Lu8Te (P-62m) by DFT (r2SCAN) → per-atom electron population of the occupied Te(5p) states 4.4, centroid of the occupied Te 5p PDOS (E_F = 0) -4.42 eV
AsCNa₃NiO₇ (P2₁/m, monoclinic) by r2SCAN+U → mean atoms-in-molecules (AIM) basin volume for Na 8.5 Å^3, mean atoms-in-molecules (AIM) basin volume for Ni 9.5 Å^3, mean atoms-in-molecules (AIM) basin volume for C 3.5 Å^3, mean atoms-in-molecules (AIM) basin volume for As 7.7 Å^3, mean atoms-in-molecules (AIM) basin volume for O 15.6 Å^3
DyFe₆Ga₆ (Immm, orthorhombic) by DFT (r2SCAN) → per-atom electron population of the occupied Dy(5d) states 2.5, centroid of the occupied Dy 5d PDOS (E_F = 0) -2.80 eV, per-atom electron population of the occupied Fe(3d) states 6.8, centroid of the occupied Fe 3d PDOS (E_F = 0) -2.47 eV, per-atom electron population of the occupied Ga(4s) states 1.2, centroid of the occupied Ga 4s PDOS (E_F = 0) -6.64 eV
F₄KV (Pna2₁, orthorhombic) by r2SCAN+U shifted to the HSE06 gap → n_a(589 nm) 1.51, refractive index along the b axis at 589 nm 1.47, refractive index at 589 nm for light polarized along c 1.46
C8H14CuO12 (P21) by r2SCAN+rVV10 → electric field gradient V_zz at Cu -16.7 ×10²¹ V/m², Cu quadrupolar asymmetry parameter η_Q 0.30, modulus of the copper nuclear quadrupole coupling e²Qq/h 89.1 MHz, highest-frequency Cu NQR line 45.2 MHz
Ag₅F₈Sr (I-4m2, tetragonal) by DFT (r2SCAN) → mean atomic volume 14.9 Å³ per atom
Bi₂Pd₉Te (P4/mmm, tetragonal) by DFT (r2SCAN) → electronic density of states at the Fermi level N(E_F) 0.91 per eV per atom
MgAg2In (P63/mmc) by DFT (r2SCAN) → per-atom electron population of the occupied Ag(4d) states 9.8, centroid of the occupied Ag 4d PDOS (E_F = 0) -5.31 eV, per-atom electron population of the occupied In(5s) states 1.5, centroid of the occupied In 5s PDOS (E_F = 0) -5.73 eV, per-atom electron population of the occupied In(5p) states 2.8, centroid of the occupied In 5p PDOS (E_F = 0) -2.85 eV
CaCoSn3 (I4mm) by DFT (r2SCAN) → electronic density of states at the Fermi level N(E_F) 0.44 per eV per atom
Cu2HfTeSe2 (C2/m) by DFT (r2SCAN) → ΔE_f -0.74 eV atom⁻¹
ordered SrMgGe₀.₅Si₀.₅ (P-6m2, hexagonal) by DFT (r2SCAN) → electric field gradient V_zz at Sr -0.59 ×10²¹ V/m², Sr quadrupolar asymmetry parameter η_Q 0.00, modulus of the strontium nuclear quadrupole coupling e²Qq/h 4.33 MHz, highest-frequency Sr NQR line 0.722 MHz, electric field gradient V_zz at Ge 2.45 ×10²¹ V/m², Ge quadrupolar asymmetry parameter η_Q 0.00
AcAlSiZn₂ (Imm2, orthorhombic) by DFT (r2SCAN) → ε_2^inter(0.5 eV) 90, ε_2^inter(0.75 eV) 35, ε_2^inter(1 eV) 38, ε_2^inter(1.25 eV) 33, ε_2^inter(1.5 eV) 27, ε_2^inter(2 eV) 23
MoNbO₆Sn (P4₂nm, tetragonal) by r2SCAN+U shifted to the HSE06 gap → refractive index at 589 nm (E ⊥ c) 2.48, refractive index at 589 nm for light polarized along c 2.64
Mg₂Be₃(PO₄)₃(OH)·6H₂O (P6₃, hexagonal) by DFT (r2SCAN) → B/G 1.55, longitudinal sound velocity v_L 6.95 km s⁻¹, sound velocity v_T (shear mode) 4.09 km s⁻¹, mean sound velocity v_m 4.54 km s⁻¹, T_Debye 659 K, minimum phonon thermal conductivity 2.0 W m-1 K-1
Cl₆Cu₂Ga (P-1, triclinic) by r2SCAN+rVV10 → net magnetization 0.00 Bohr magnetons per atom
trinickel bis(arsenate) (P-1, triclinic) by r2SCAN+U → energy above the convex hull 59 meV/atom, density 5.39 g/cm³ [measured: Ni3(AsO4)2 (xanthiosite, P21/c): density 5.388 g/cm³ (calculated from X-ray cell)]
BaK₂O₄Ru (I-4m2, tetragonal) by DFT (r2SCAN) → energy above the convex hull 52 meV/atom, atomization energy per atom 4.44 eV atom⁻¹, density 4.53 g/cm³
MgFe2Rh3 (P4/mmm) by DFT (r2SCAN) → C11 302 GPa, C12 132 GPa, C13 116 GPa, C33 263 GPa, C44 109 GPa, C66 111 GPa
Ba₂SbSe₅Te (Cmc2₁, orthorhombic) by hybrid DFT (HSE06) → calculated band gap including spin-orbit coupling 0.00 eV
AuCo₂Ta₂ (P4/mbm, tetragonal) by DFT (r2SCAN) → largest on-site spin moment (sphere-integrated) 0.92 μ_B, splitting between spin-up and spin-down bands averaged over the top 1 eV of filled states 0.079 eV, avg. spin splitting (CBM to CBM + 1 eV) 0.077 eV, stabilization energy of the best altermagnetic state over the best competing magnetic state 7.4 meV per magnetic atom
F₁₁Mn₂Pa (C2/c, monoclinic) by r2SCAN+U → net magnetization 0.00 Bohr magnetons per atom
Sr2PdPt3Bi4 (P-4m2) by r2SCAN+rVV10 → ε_2^inter(0.5 eV) 82, ε_2^inter(0.75 eV) 40, ε_2^inter(1 eV) 22, ε_2^inter(1.25 eV) 20, ε_2^inter(1.5 eV) 18, ε_2^inter(2 eV) 11
AsGePd₃ (Pmc2₁, orthorhombic) by DFT (r2SCAN) → Pd-4d N(E_F) per eV per Pd atom 0.23, Ge-4s N(E_F) per eV per Ge atom 0.069, Ge-4p N(E_F) per eV per Ge atom 0.33, As-4s N(E_F) per eV per As atom 0.044, As-4p N(E_F) per eV per As atom 0.54
CuCdF4 (I4/mcm) by r2SCAN+U → ΔE_f -2.20 eV atom⁻¹